DFT results

Q: What does RPBE on rescaled r²SCAN geometries give for a free-standing 1.17 nm diameter [100] nanowire of RuAl (Pm-3m, No. 221) (24 atoms per unit cell, composition Al<sub>12</sub>Ru<sub>12</sub>) (remark: not checked against measurements)?
A: The energy ΔE above the bulk crystalline phase (T = 0 K) is 0.676 eV/atom and the effective surface energy γ<sub>eff</sub> at 0 K (excess energy per nominal area) is 2.32 J/m2.

Q: What does DFT-r2SCAN give for Cl at the coincidence interface of Ru(0001) with β-Si3N4(0001) (most stable interstitial site, one solute atom per 1.58 nm², matched at 25:3 surface cells, rotated by 30°, Si3N4 strained by 2.6% and 2.6%) (remark: not checked against measurements; an idealized interface, with no sites tried inside the Si3N4)?
A: The segregation energy ΔE<sub>seg</sub> from a bulk Ru substitutional site (negative if bound) is -2.93 eV.

Q: What does transition-state theory on r²SCAN+rVV10 give for the reaction Ru(EtCp)2 → Ru(EtCp)* + EtCp* (Ru(EtCp)2 = bis(ethylcyclopentadienyl)ruthenium) at a full inhibitor layer of trimethoxy(propyl)silane (bound by Si(nPr)(OMe)3 → SiC5H13O2* + CH2O* + ½ H2; 2.0 per nm²) on clean (110) facet of W (supercell area 1.48 nm², p<sub>gas</sub> = 10 Pa) (remark: not checked against measurements; a structure isn't fully relaxed; from a constrained structure, not a true saddle; includes a rearrangement of the surface; the inhibitors move aside, over an unknown barrier; with estimated vibrations)?
A: The log10 of the attempt frequency for reaction from the adsorbed state in s⁻¹ at 250 °C is 12.6 and the log10 k<sub>fwd</sub> (k<sub>fwd</sub> in s⁻¹, adsorbed reactant) at 250 °C is -27.1.

Task: estimate the DFT-HSE06 result for interstitial H near the interface of amorphous SiO<sub>2</sub> on amorphous InGaZnO<sub>4</sub> (model 2) (d = 1.5 Å from interface 1 into a-SiO<sub>2</sub>, bonding: 1 O (q = +1), 1 O (q = -1)) (remark: one site in one model; one charge is only metastable; includes a wider rearrangement of the stack; the H stays a proton, with its electrons on the stack's own atoms; its depth differs with its charge; this method missed its lab check).
Answer: trap energy E<sub>T</sub> − E<sub>V</sub> for the +1/-1 transition, with respect to the a-InGaZnO<sub>4</sub> valence band 3.39 eV, thermodynamic transition level (+1/-1), energy below the conduction band minimum of amorphous InGaZnO<sub>4</sub> -0.77 eV, trap energy E<sub>T</sub> − E<sub>V</sub> for the +1/-1 transition, with respect to the a-SiO<sub>2</sub> valence band 4.78 eV and thermodynamic transition level (+1/-1), energy below the conduction band minimum of amorphous SiO<sub>2</sub> 2.69 eV

Task: estimate the ωB97M-V/C-PCM//B3LYP-D4 result for NH<sub>2</sub>OH + Si(OH)<sub>3</sub>(OSiH<sub>3</sub>) → Si(OH)<sub>3</sub>(ONH<sub>2</sub>) + SiH<sub>3</sub>(OH) (in water) (pure water as a continuum only, non-dissociated solutes at 1 mol/L) (remark: checked against only a few measurements).
Answer: change in Gibbs energy on reaction at 25 °C 22.3 kJ mol⁻¹

Q: What does r²SCAN+rVV10 give for the reaction HfCl4 → HfCl3* + Cl* at a full inhibitor layer of ethanol (bound by EtOH → C2H5O* + ½ H2; 6.7 per nm²) on pristine (100) surface of TiN (simulation cell cross-section 1.78 nm²) (remark: not checked against measurements; from a constrained structure, not a true saddle; the top may be a constrained point on the way into the layer)?
A: The saddle-point energy relative to the isolated reactants is 0.54 eV and the change in transition-state energy due to the inhibitor (inhibited − uninhibited, most favorable site on each) is 2.59 eV.

Task: estimate the r²SCAN+rVV10 result for the reaction HfI4 → HfI3* + I* at a full inhibitor layer of 3-hexyne (bound by hexyne → C6H9* + ½ H2; 3.2 per nm²), less one molecule per cell, on clean (0001) facet of Ru (simulation cell cross-section 1.57 nm²) (remark: not checked against measurements; other bonds change too; the inhibitors move aside, over an unknown barrier).
Answer: reaction energy from the separated reactants to the adsorbed products -2.04 eV

Task: estimate the r²SCAN (VASP) result for interstitial Na at the intrinsic stacking fault on (111) in InAs (F-43m, No. 216) (q = +1) (remark: not checked against measurements; uncertain by about 0.005 eV from the potential step across the fault).
Answer: minimum segregation energy over sites in the planar fault, for the side of the polar fault on which the defect has the lower energy, negative if bound to the fault -0.254 eV

Task: estimate the r²SCAN+rVV10 result for the reaction Si2Cl6(g) → Si2Cl5* + Cl* (dissociative adsorption) at two bonded surface atoms (bare Si and bare Si) on otherwise passivated Si(110):H surface (slab area 1.25 nm² per cell).
Answer: out-of-plane dipole moment change per cell from the starting surface to the transition state (outward positive) 0.11 e Å, Hirshfeld charge Q<sub>Hirsh</sub> (reacting Cl, TS) 0.06 e and change in the cell's outward dipole (with the products adsorbed, from the surface before the step) -0.32 e Å

Task: estimate the DFT-r2SCAN result for interstitial O in amorphous In-Ga-Zn-O with an In:Ga:Zn atomic ratio of 2:1:3 (charge 0, as a peroxide ion, with O bonded to In at 2.09 Å, In at 2.19 Å, and O bonded to In at 2.20 Å, Zn at 2.24 Å) (remark: a learned potential made the glass).
Answer: oxygen–oxygen bond length 1.485 Å, largest harmonic vibrational wavenumber with only the defect atoms free to move 850 cm^-1 and mean q<sub>Bader</sub> of that O -0.71 e

Q: What does PBEsol on rescaled r²SCAN geometries give for the point defect O<sub>i</sub> in Mo<sub>3</sub>Si (Pm-3n, No. 223) (in equilibrium with H<sub>2</sub>O and H<sub>2</sub> at 1 bar each, compound phases excluded) (remark: not checked against measurements)?
A: The log₁₀ solubility of O (O/host atomic ratio) at 100 °C is -42.5, the log₁₀ solubility of O (O/host atomic ratio) at 400 °C is -24.4 and the log₁₀ solubility of O (O/host atomic ratio) at 800 °C is -15.8.

Task: estimate the DFT-r2SCAN result for Sr on Hf's site next to interstitial H in monoclinic HfO2 (P21/c) (net spin 1 μB at charge 0 and 0 μB at charge -1) (remark: one charge is never the lowest (negative U); this method missed its lab check).
Answer: transition level ε(0/1-) measured from the VBM 0.28 eV and transition level ε(0/1-) measured down from the CBM 4.30 eV